With DFT-PBEsol, we obtain for substitutional Pb on the In site in InZn3Au4 (space group Pmma, orthorhombic) (1 in 4) (remark: doubtful) a substitution energy of 0.88 eV.
With DFT-r2SCAN, we obtain for substitutional I on the Te site (next to 2 Cd and 2 Mg) in CdMg3Te4 (space group P-4m2, tetragonal) (1 in 16) a substitution energy of 1.43 eV.
Calculations on CdIn2SiAs4 (space group I-42m) with DFT-HSE06 yield a calculated widest gap near the Fermi level of 0.901 eV and a calculated gap between filled and empty levels of 0.901 eV.
With PET-OMAD-S (machine-learned potential), we obtain for Ga2Cu3Y(10-10) surface (space group P63/mmc, hexagonal) (7.1 Å film) a surface energy of 1.59 J/m2.
With DFT-PBEsol, we obtain for CuAg3(110) surface (space group P4/mmm, tetragonal) (4.0 Å film) (remark: doubtful) a work function of 4.60 eV.
Calculations on substitutional Cr on the Ga site in chalcopyrite GaCuTe2 (1 in 10) with DFT-PBEsol yield a substitution energy of 1.55 eV.
With DFT-HSE06, we obtain for the (110) surface of Mn2FeAl3 (space group P4/mmm) (4.0 Å film) (remark: doubtful: it includes the strain energy of another functional's geometry) a surface energy of 1.05 J/m2.
With DFT-r2SCAN, we obtain for K2BF6(010) surface (space group Cm, monoclinic) (7.8 Å film) a density of states within about 0.2 eV of the Fermi level of 0.613 states/eV per atom.
Calculations on CdZnMg2S3Se (space group Amm2, orthorhombic) with WC yield a volume of 23.0 Å³/atom.
Calculations on the neutral Ta vacancy (site 4 of 4) in WTa4Te10 (space group Cm, monoclinic) (45-atom cell, from the pure elements) with MACE-MPA-0 (machine-learned potential) (remark: doubtful: it includes the strain energy of another functional's geometry) yield a defect formation energy of 2.01 eV.
With sX-LDA, we obtain for the neutral S vacancy in Cu3TeS3F (space group R3m, rhombohedral) (32-atom cell) a calculated widest gap near the Fermi level of 0.995 eV and a calculated gap between filled and empty levels of 0.995 eV.
With DFT-r2SCAN, we obtain for ZnCdSe2(100) surface (space group Pmn21, orthorhombic) (8.2 Å film) a surface energy of 0.31 J/m2.